Calculated properties

α-Ga2O3, substitutional boron on the gallium site, relaxed off-site B configuration, +4 charge state by r2SCAN meta-GGA (remark: rough, as an atom is too loosely held to be harmonic) => radial force constant for the 6th shortest B–O contact (counting O atoms neighbouring B or its unrelaxed site) 1.8 eV/Å²